{"formula": "orthorhombic W-Ta-Pt-Ag compound W3Ta3PtAg", "sg": "#47", "xc": "DFT-PBEsol", "frequency of the lowest Γ-point optical mode (negative values denote imaginary frequencies) [cm⁻¹]": 52.24}
{"formula": "CuPt-ordered Ga2PAs", "xc": "PBEsol+D3(BJ)", "frequency of the lowest Γ-point optical mode (negative values denote imaginary frequencies) [cm⁻¹]": 63.24}
{"formula": "HfTiN2", "sg": "R3m", "xc": "DFT-PBEsol", "frequency of the lowest Γ-point optical mode (negative values denote imaginary frequencies) [cm⁻¹]": 139.4}
{"formula": "rhombohedral InAlAsSb", "sg": "#160", "case": "on the lattice of GaAlAsSb", "xc": "PET-OMAD-S (machine-learned potential)", "frequency of the lowest Γ-point optical mode (negative values denote imaginary frequencies) [cm⁻¹]": 28.27}
{"formula": "monoclinic cadmium tin zinc oxide (Cd2SnZnO4)", "sg": "#6", "xc": "MACE-MPA-0+D3(BJ) (machine-learned potential)", "frequency of the lowest Γ-point optical mode (negative values denote imaginary frequencies) [cm⁻¹]": 44.11}
{"formula": "Sb2S3", "sg": "R-3m", "xc": "PBE+D3(BJ)", "frequency of the lowest Γ-point optical mode (negative values denote imaginary frequencies) [cm⁻¹]": 56.41}
{"formula": "tetragonal barium zirconium titanium oxide (Ba2ZrTiO6)", "sg": "#123", "case": "on the lattice of Sr2ZrTiO6", "xc": "DFT-PBE", "frequency of the lowest Γ-point optical mode (negative values denote imaginary frequencies) [cm⁻¹]": -275.8}
{"formula": "rhombohedral Cd2SSe", "sg": "#160", "case": "+0.5% biaxial strain in the (0001) plane", "xc": "PBE+D3", "frequency of the lowest Γ-point optical mode (negative values denote imaginary frequencies) [cm⁻¹]": 33.81}
{"formula": "wurtzite MgO", "sg": "P63mc", "case": "+2.25% biaxial strain in the (0001) plane", "xc": "DFT-PBE", "frequency of the lowest Γ-point optical mode (negative values denote imaginary frequencies) [cm⁻¹]": 216.4, "average high-frequency dielectric constant": 3.002, "orientationally averaged refractive index in the long-wavelength limit": 1.732, "birefringence n∥ − n⊥ relative to the optic axis": 0.043, "expt.": "unstrained MgO (Fm-3m): electronic permittivity = 3.01 (295 K, from oscillator fit to reflectance, infrared reflectance), refractive index = 1.74 (mean index)"}
{"formula": "trigonal Zn2NCl", "sg": "#156", "xc": "PBE+D3(BJ)", "frequency of the lowest Γ-point optical mode (negative values denote imaginary frequencies) [cm⁻¹]": 69.27}
{"formula": "gamma-cuprous bromide", "case": "+1.6% uniaxial strain along [110]", "xc": "GFN1-xTB (tight binding)", "frequency of the lowest Γ-point optical mode (negative values denote imaginary frequencies) [cm⁻¹]": 165.4}
{"formula": "AlPS4", "sg": "P-42c", "case": "+2% biaxial strain in the (001) plane", "xc": "rev-vdW-DF2", "frequency of the lowest Γ-point optical mode (negative values denote imaginary frequencies) [cm⁻¹]": 67.95}